Calculated properties

monoclinic Pb₂Ge₂SeS₂Te₃ (Cm, no. 8) by optB88-vdW (remark: doubtful: it includes the strain energy of another functional's geometry) → enthalpy of formation -0.14 eV per atom
2H-WS₂ (P6₃/mmc, no. 194) by PBE0 → calculated widest DOS gap near the Fermi level EF 2.348 eV, calculated ε(lowest unoccupied) − ε(highest occupied) 2.348 eV; vs experiment: band gap = 1.4 eV (bulk, indirect)
WSSe (R3m), sheet, 1 layer by MACE-MPA-0+D3(BJ) (machine-learned potential) → cleaving energy 0.53 J m⁻²
monoclinic TiSc₂SiO₇ (010) (Cm, no. 8), d_slab = 13.2 Å by RPBE (remark: doubtful: it includes the strain energy of another functional's geometry) → surface energy per unit area 1.07 J m⁻²
AlSb by r²SCAN → lattice constant a 6.184 angstrom, calculated density 4.179 g/cm^3, average nearest-neighbor distance ⟨dNN⟩ 2.678 angstrom, mean Al–neighbor distance (4 nearest neighbors) 2.678 angstrom; vs experiment: a = 6.136 Å (sphalerite, 298 K), density = 4218 kg/m³ (298 K)
trigonal GaBNSb (11-20) (P3m1, no. 156), d_slab = 3.4 Å by PBE → ionization energy 4.55 eV
Cd2ZnS2Te (P1) by PBEsol → mean atomic volume 25.6 Å3/atom
monoclinic Mo₄Se₅S₃ (Cm, no. 8) by r2SCAN+D3(BJ) → mean atomic volume 19.6 Å3/atom
cubic Pt₃SrO₄ (Pm-3n, no. 223) by r²SCAN → density of states N(E) averaged over approximately EF ± 0.4 eV 0.199 states/eV per atom
rutile TiO2 (P42/mnm) by PBEsol → lattice constant a 4.593 angstrom, cell length c 2.940 angstrom; vs experiment: a = 4.6, c = 2.94 Å (rutile type)
monoclinic Ge₃Si₂ (Cm, no. 8), antimony atom occupying a germanium lattice site (Sb(Ge)) (site 6 of 6), site fraction 1/18 by PW91 (remark: doubtful: it includes the strain energy of another functional's geometry) → energy of substitution 0.98 eV
cubic WTl₂Cl₆ (Fm-3m, no. 225) by r2SCAN+SOC (remark: doubtful: it includes the strain energy of another functional's geometry) → enthalpy of formation -1.05 eV per atom
rutile HfO2 (P42/mnm), (001) surface, 8.1 Å film by LDA → calculated energy band gap 3.12 eV; vs experiment: bulk HfO2 (monoclinic, P21/c): band gap = 5.7 eV
rhombohedral Al₇P₂As₅ (R3m, no. 160), sulfur atom occupying an arsenic lattice site (S(As)) (site 4 of 5), site fraction 1/15 by PET-OMat-S (machine-learned potential) → energy of substitution -0.32 eV
Cd2AsPSe6 (R3) by HSE06@PBE → calculated minimum direct energy gap 1.719 eV
CsRbKCrF6 (F-43m), neutral Cs-on-Rb antisite, 40-atom cell, from the pure elements by PBEsol → formation energy -0.16 eV
Ge3Si3N8 (R3), B substituting for Si, 1 in 6 by HSE06 → calculated widest DOS gap near the Fermi level EF 3.935 eV, calculated ε(lowest unoccupied) − ε(highest occupied) 0.000 eV, total magnetic moment per cell 1 Bohr magnetons, highest spin moment of any atom 0.113 Bohr magnetons
GeSi5 (Cm), As substituting for Si (site 1 of 10), 1 in 30 by r²SCAN → calculated widest DOS gap near the Fermi level EF 0.391 eV, calculated ε(lowest unoccupied) − ε(highest occupied) 0.000 eV
rhombohedral Nb₄Li₃KO₁₂ (R3, no. 146) by PBEsol → alloy formation enthalpy from the R3c parent compounds LiNbO₃ and KNbO₃ 46.26 meV atom⁻¹
HfSSe (P3m1), Cl substituting for Se (site 1 of 4), 8.33% Cl by PBE+D3(BJ) (remark: doubtful) → total magnetic moment per cell 0.500 Bohr magnetons, highest spin moment of any atom 0.080 Bohr magnetons
chalcopyrite InCuS₂ (I-42d, no. 122) by PBE (remark: doubtful: the gap is so narrow that the bands may be crossed or inverted) → calculated energy band gap 0.07 eV; vs experiment: band gap = 1.54 eV (chalcopyrite, 298 K)
GaAlAsSb (Cm), (010) surface, 4.2 Å film by PBE → average nearest-neighbor distance ⟨dNN⟩ 2.483 angstrom, distance between the top and bottom atomic planes of the slab 3.206 angstrom, closest atom–atom distance 2.416 angstrom
monoclinic GeSi₂N₄ (Pm, no. 6) by HSE06@PBE → calculated widest DOS gap near the Fermi level EF 5.255 eV, calculated ε(lowest unoccupied) − ε(highest occupied) 5.255 eV
GeBi2Se2Te2 (R-3m), (10-11) surface, 7.1 Å film by PBEsol → density of states N(E) averaged over approximately EF ± 0.2 eV 0.437 states/eV per atom